the reaction Ni(CH2CHCH2)(Cp)* → Ni(CH2CCH2)(Cp)* + H* on Ni-terminated δ-Ni2Si(100) (axes b < a < c) precovered with 3.8 Cl per nm², 1.05 nm² cell by harmonic transition-state theory on rev-vdW-DF2 (remark: this method missed its lab check on clean surfaces' barriers; the layer rearranges into a higher form than its reference, and a lower one may exist; may be too fast, as any rise to the separated fragments isn't counted) => 200 °C forward rate constant, log10(k/s⁻¹) -0.1, 300 °C forward rate constant, log10(k/s⁻¹) 2.2, 400 °C forward rate constant, log10(k/s⁻¹) 3.9, log10 of the reactive uptake coefficient at 300 °C, excluding site blocking by the layer 0.0
bare Si0.5Ge0.5(100) slab with surface dimers buckled in a p(2 × 2) pattern, Si atom (in Cl5Si2; bonded to 3 Cl and Si) of reacted Si2Cl6 (split into Cl5Si2 (on Ge) and Cl (on Si)), θ = 0.82 nm⁻² by HSE06 ΔSCF on r²SCAN+rVV10 geometries (remark: not checked against measurements; one random arrangement of the alloy; other products may be lower) => Si 2p3/2 core-level shift (CLS) from the line of Si with bonds to 3 Cl and to Si in gas-phase Si2Cl6 -1.40 eV
the reaction CoCl* → Co* + Cl* on Co/Si-terminated CoSi2(110) by RPBE//rev-vdW-DF2 (remark: the top lies below the separated reactants or products) => forward barrier Ea,fwd, referenced to the adsorbed reactant -0.02 eV
initially bare Cu(111), then modified (added H: 4.6 per nm²), recoil ejection of Cu from the surface, kick along the outward normal to the Cu atom, which has 9 Cu-Cu and 2 Cu-H bonds to the surface and lies 0.91 Å below the highest atom, 0.66 nm² cell at 0 K, one trajectory after a recoil of 5.359 eV by r²SCAN molecular dynamics => ΔE_pot at 132.06 fs 4.82 eV, ΔE_pot at 184.88 fs 4.95 eV
reaction Ti(CH3CH(CH3)O)2N* → Ti(CH3CH(CH3)O)N* + CH3CH(CH3)O* on N/Ti-terminated TiN(100) by optB88-vdW//rev-vdW-DF2 (remark: the same calculation in rev-vdW-DF2 missed its lab check) => forward barrier Ea,fwd, referenced to the adsorbed reactant 1.75 eV
clean Al(111) surface, reacted W(CO)6 (split into C6O5W (on Al) and O (on Al)), θ = 0.91 nm⁻² by r²SCAN on r²SCAN+rVV10 geometries (remark: other products may be lower) => work function (WF) of the surface with the adsorbed species 5.00 eV
[TiO(C2H4O2)(H2O)4]²⁺ + C2H4O2 ⇌ [TiO(C2H4O2)2(H2O)3]²⁺ + H2O in water, ligand, in any protonation state: acetate by ωB97M-V/SMD//B3LYP-D4 with 12 explicit outer waters plus a DLPNO-CCSD(T) correction found without them (remark: not checked against measurements, and ωB97M-V/SMD's mean absolute error on binding constants is 2.5 log units) => log10 equilibrium constant (25 °C) -3.0
amorphous phase of GeSe2, one HF molecule by rev-vdW-DF2 on r²SCAN+rVV10 geometries (remark: not checked against measurements; a learned potential made the glass; in some cells a lower path may be missing, or what the saddle joins is unconfirmed, or the top is approximate, as no saddle converged) => median activation energy of permeability for 5 model cells (peak of the lowest-barrier path across the glass, gas-phase reference) 0.05 eV, median migration energy Em of 5 model cells (deepest site to the peak of the lowest-barrier path across the glass) 0.41 eV
MeOH adsorbed on graphite(0001), intact molecule, surface coverage 0.77 nm^-2 by r²SCAN+rVV10 => net charge of the adsorbed species by Bader partitioning -0.01 e, change in work function on adsorption (ΔΦ) 0.36 eV
reaction Ni(iPr-amd)2* → Ni(iPr-amd)* + iPr-amd* on Al/Ni-terminated NiAl(110) precovered with 1.8 CH3CH(CH2)CH3 per nm², 1.64 nm² cell, iPr-amd: N,N'-diisopropylacetamidinate by harmonic transition-state theory on optB88-vdW//rev-vdW-DF2 (remark: the same calculation in rev-vdW-DF2 missed its lab check on clean surfaces' barriers; the barrier may be far too high, as the path may not begin at the reactant's lowest pose; the surface itself rearranges; the layer rearranges into a higher form than its reference, and a lower one may exist; any barrier to entering the layer is left out; may be too fast, as any rise to the separated fragments isn't counted) => log10 of the reactive uptake coefficient at 300 °C, excluding site blocking by the layer -4.1
interstitial O near the HfO2/GaN(0001) interface, 0.5 Å into the GaN from interface 1, the Ga face, (0001), of GaN against HfO2, bonded to 4 Ga at charge +1, bonded to 1 Ga + 1 Hf + 1 N at charge 0, Fermi level at the VBM of GaN, against O2 molecules by HSE06 hybrid DFT (remark: one site in one model; includes a wider rearrangement of the stack; the defect moves or rebonds away from this site; its depth differs with its charge; not checked against measurements) => formation energy for a defect charge of +1 -0.76 eV
α-quartz SiO2(0001) with 9.7 geminal silanols per nm², etch step (*O)SiCl3 + HCl(g) → *OH + SiCl4(g) (HCl breaking the last Si-O back bond; once the site has reacted with 1 HCl), 1.44 nm² cell by HSE06-D3(BJ)//r²SCAN+rVV10 => E_LUMO − E_vac of the slab (after the step, any gaseous product desorbed) -1.64 eV
polar Pca2₁ Hf0.75Zr0.25O2 containing Mg on 6.25% of cation sites together with compensating O-site vacancies on 3.12% of O sites, unstressed, disorder represented by a single Hf23Zr7Mg2O62 quasirandom cell by HSE06 hybrid DFT (remark: not checked against measurements) => lattice constant a 5.223 Å, unit-cell edge b 5.044 Å, unit-cell dimension along the c axis 5.080 Å
Si2N2O (space group Cmc21), Cr on Si's site, charge 0, spin 1, about C1 symmetry, nucleus: N with 2 Si at 1.71 to 1.72 Å and 1 Cr at 1.82 Å, 1.82 Å from the atom with the most spin by DD-PBE0 on HSE06 geometries => isotropic ¹⁴N hfcc -6.05 MHz, nitrogen-14 anisotropic hyperfine parameter (A∥ − a)/2 -0.65 MHz, CQ(¹⁴N) -1.48 MHz, Voronoi spin population of the atom -0.009 electrons
the reaction AlH(N(CH3)2)* → Al(N(CH3)2)* + H* on Al-terminated D023-ZrAl3(110) by rev-vdW-DF2 => r(Al···H) of the scissile bond in the transition structure 3.27 Å, TS imaginary mode frequency with a frozen slab (absolute value) 311 cm⁻¹, net atomic Bader charges summed over the adsorbate in the transition state -1.17 e, ZPVE correction to the forward barrier height -0.05 eV
LaCl3 (10-10) surface, reaction La(HCOO)2* + Cl* + HCOOH(g) → La(HCOO)3* + HCl(g) at a top La atom (originally bonded to 8 Cl), cell area 1.96 nm² by RPBE//r²SCAN+rVV10 (remark: not checked against measurements) => ΔE_uptake of the ligand 0.32 eV
otherwise H-covered Ge(001)-2×1, reaction GeCl4(g) → GeCl3* + Cl* (dissociative adsorption; GeCl3 goes to the Ge atom and Cl to the Sn atom) at the two atoms of one dimer (bare Ge and bare Sn), 2.56 nm² cell by HSE06-D3(BJ)//r²SCAN+rVV10 (remark: not checked against measurements) => E_ads before reaction (negative = bound) -0.65 eV, E(product, best site found) − E(separated reactants) -2.60 eV
Al(CH3) on Al-terminated Al3Ta(110) with 17.2 preadsorbed Al atoms per nm², A = 1.4 nm² by rev-vdW-DF2 (remark: this method missed its lab check on clean surfaces) => ΔEf (vs. Al(s), CH4(g), H2(g)) 0.49 eV, change in adsorption energy relative to the clean surface (positive = weaker binding) -0.15 eV
non-crystalline In-Zn oxide of metal composition In:Zn = 1:1, Zn atom (neighbours O at 1.93, 1.96 and 2.11 Å; H at 1.70 Å; nearest metal Zn at 2.62 Å; 1.7 Å from the defect) at interstitial H (charge -1; as H on metal; nearest metals Zn at 1.7 Å, Zn at 1.7 Å, Zn at 2.1 Å, In at 3.4 Å and Zn at 3.5 Å) by r²SCAN ΔSCF (remark: not checked against measurements; a learned potential made the glass; usually not the lowest form at this charge; includes a lasting rearrangement of the glass; without the cell's charged background, about 0.2 eV higher per unit of positive charge) => Zn 2p chemical shift in binding energy, referenced to the average of all Zn sites in the defect-free film 0.43 eV
amorphous Ga-Zn oxide (Ga:Zn = 1:1), O atom (bonded to 2 Ga and 2 Zn; 3.03 Å from the defect) at an O vacancy holding one H (charge +1; as H on metal; the missing O was bonded to 1 Ga and 2 Zn; nearest metals Zn at 1.6 Å, Zn at 1.9 Å, Ga at 2.8 Å, Ga at 3.2 Å and Ga at 3.4 Å) by r2SCAN meta-GGA (remark: not checked against measurements; a learned potential made the glass; includes a lasting rearrangement of the glass; without the cell's charged background, about 0.2 eV higher per unit of positive charge; with the core hole its sign may differ) => initial-state contribution to the O 1s binding energy shift from the average over O atoms in the defect-free film 0.65 eV, O 1s BE shift (initial state only, same atom, defective minus pristine) 0.02 eV
4H-CSi (space group No. 186), Ti–As defect pair (Ti_Si–As_Si), 4H polytype, charge 0, spin 1/2, on the hexagonal site of Si and the quasi-cubic site of Si, about Cs symmetry, nucleus: C with 3 Si at 1.89 to 1.91 Å and 1 As at 1.94 Å, 4.96 Å from the atom with the most spin by HSE06 hybrid DFT => smallest-magnitude principal value of the ¹³C hyperfine tensor 8.01 MHz, ¹³C hyperfine principal value A2 (intermediate in magnitude) 8.07 MHz, principal ¹³C hyperfine coupling constant of largest magnitude 12.8 MHz, core-polarization correction to the ¹³C Fermi-contact hyperfine coupling -1.53 MHz
a-In–Ga–Zn–O with cation ratio In:Ga:Zn = 1:4:1, O atom (neighbours Ga at 1.84 Å (which has 4 O), Ga at 1.87 Å (4 O), Ga at 1.88 Å (4 O); 2.55 Å from the defect) at an O vacancy (charge 0; the missing O was bonded to 3 Ga; nearest metals Ga at 1.4 Å, Ga at 1.7 Å, Ga at 2.4 Å, Ga at 3.5 Å and In at 3.6 Å), broadening width 1 eV, energies corrected to reproduce the experimental peak in ZnO by r²SCAN with a full core hole (remark: such values missed their lab check; a learned potential made the glass) => O K-edge absorption onset at a cross section of 0.25 Mb 533.22 eV, absorption-weighted mean photon energy ⟨E⟩ at the O K edge from 528 to 548 eV 538.77 eV, photon energy at the only peak of the oxygen K-edge X-ray absorption spectrum 535.4 eV
ZB AsGa, Au substitutional on Ga (Au_Ga), lowest formation energy configuration for each q by DD-r²SCAN (remark: the spin is unsure) => P_min (q = 0), lowest principal value of the elastic dipole tensor Pij (P > 0 for expansion) -1.0 eV, intermediate eigenvalue of the elastic dipole tensor in charge state 0 (positive for lattice expansion) 0.0 eV, largest eigenvalue of the defect force-dipole tensor at charge 0 (positive when the defect expands the lattice) 6.6 eV
zircon-type HfO4Si, Sb substitutional on Hf (Sb_Hf), total magnetic moment 1 μB for q = -2 and 0 μB for q = -3 by DD-r²SCAN (remark: one charge is never the lowest (negative U)) => mass-weighted structural difference ΔQ = (Σ mi ΔR_i²)^½ between charge states -2 and -3 10.51 amu^½ Å, max. atomic displacement, -2/-3 1.38 Å